DFT results

## ordered Zr0.5Ti0.5Se1.5Te0.5 [Cm, #8]
r2SCAN+rVV10 results
formation energy: -1.30 eV per atom

## As2 Ca1 Ge1 O8 [C2/m, #12]
revTPSS results
remark: doubtful: it includes the strain energy of another functional's geometry
formation energy: -1.68 eV per atom

## Be1 Ge1 Te4 Tl2 [Fmm2, #42]
PBEsol results
formation energy: -0.17 eV per atom

## Mo3 Ti4 [C2/m, #12]
r2SCAN results
formation energy: -0.11 eV per atom